According to r²SCAN+U+rVV10 shifted to the HSE06 gap, TiGeO3 (No. 87) has an index of refraction at 589 nm for light polarized perpendicular to the c-axis of 2.33 and a RI at 589 nm (along c) of 2.35.